Calculations on substitutional aluminum on the carbon site in 3C-carborundum (+1 charge state with 2 unpaired e⁻) with r2SCAN meta-GGA (remark: rough, as its electronic state depends on the k-points) yield a distance from Al to Si (the nearest Si) of 2.19 Å, a stretching force constant between Al and Si (the nearest Si) of 17.3 eV/Å², a distance from Al to Si (the 2nd to 4th nearest Si) of 2.26 Å and a stretching force constant between Al and Si (the 2nd to 4th nearest Si) of 10.8 eV/Å².

With HSE06 hybrid DFT, we obtain for interstitial Al in diamond cubic Si (Fd-3m) (charge +1) (remark: from a small supercell, whose images affect the defect strongly) a distance from Al to Si (the 4 nearest Si) of 2.48 Å, a stretching force constant between Al and Si (the 4 nearest Si) of 5.3 eV/Å², a distance from Al to Si (the 5th to 10th nearest Si) of 2.75 Å and a stretching force constant between Al and Si (the 5th to 10th nearest Si) of 2.0 eV/Å².

Calculations on interstitial Al in zinc-blende GeSi (F-43m) (ordered model, charge +1) with DFT (PBEsol) (remark: from a small supercell, whose images affect the defect strongly) yield a distance from Al to Si (the 4 nearest Si) of 2.51 Å, a stretching force constant between Al and Si (the 4 nearest Si) of 4.5 eV/Å², a distance from Al to Ge (the 6 nearest Ge) of 2.84 Å and a stretching force constant between Al and Ge (the 6 nearest Ge) of 1.9 eV/Å².